Simulation summary

| formula | symmetry | functional | density of states within about 0.4 eV of the Fermi level [states/eV per atom] | spin polarisation near the Fermi level [%] | largest spin moment on one atom [μB] |
|---|---|---|---|---|---|
| Co2Pt7 | Fmmm, No. 69 | r2SCAN | 0.816 | -29.15 | 2.313 |